compound, symmetry, case, functional, result
barium yttrium copper sulfide BaYCuS₃, Cmcm, -, r2SCAN, theoretical electronic band gap 1.42 eV
kesterite-type SnZnCu₂S₄, -, -, HSE06, theoretical smallest direct gap 1.34 eV; theoretical SOC-corrected band gap 1.33 eV
niobium boride Nb₅B₆, Cmmm, isolated Pt impurity, r2SCAN, E_sol(Pt) 1.42 eV; heat of solution of platinum at its solubility limit 2.10 eV; change in supercell volume due to one Pt atom -1.4 Å³
sodium vanadium oxide NaV₃O₈, P2₁/m, -, r2SCAN, D_calc 3.22 g/cc; energy relative to competing phases 21 meV per atom; energy of cohesion 5.63 eV atom⁻¹
alumotantite (TaAlO₄), -, -, r2SCAN, hole polaron level depth (ε_pol − E_VBM) 2.06 eV; self-trapping energy for holes 0.704 eV
Ti₄SiN₃, P6₃/mmc, -, r2SCAN, surface energy of the most stable facet and termination in the N-rich limit 1.65 J m⁻²; N-rich-limit work function ϕ of the energetically favoured termination of the easiest-to-form face 3.22 eV
barium arsenide BaAs₂, Pc, -, HSE06, theoretical smallest direct gap 0.85 eV; theoretical SOC-corrected band gap 0.81 eV
intermetallic UCo₂, Fd3̄m, -, PBEsol, highest magnetic moment on any atom 0.68 μB; magnetization 0.18 T; spin polarization ratio at the Fermi energy (absolute value) 30 %; FM stabilisation energy against the most favourable competing order 15 meV per magnetic atom
Mo₃CoSb₄O₄F₃₆, P1, -, r²SCAN+rVV10, formation energy per atom -2.37 eV atom⁻¹
intermetallic TiCoNi₂, Amm2, -, r2SCAN, D_calc 8.13 g/cc; energy relative to competing phases 33 meV per atom; energy of cohesion 5.02 eV atom⁻¹; N(EF) 0.40 per eV per atom
intermetallic Ni₂Rh, Immm, -, r2SCAN, formation energy per atom 0.01 eV atom⁻¹
Al₈Zn₁₆Cu₈TeS₃₁, Cm, -, B3LYP, theoretical SOC-corrected band gap 2.93 eV; D_calc 3.69 g/cc; energy relative to competing phases 11 meV per atom
intermetallic Pd₄Al₃, R3̄, -, r2SCAN, formation energy per atom -0.83 eV atom⁻¹
AgCd2GaTe4, I-42m, -, r²SCAN+rVV10, D_calc 5.85 g/cc; energy relative to competing phases 5 meV per atom; energy of cohesion 2.75 eV atom⁻¹
Ga₃₁AgSb₈As₂₄, R3m, -, r2SCAN, net spin moment 0.00 μ_B/atom
SrBi2, Cmcm, -, r²SCAN+rVV10, net spin moment 0.00 μ_B/atom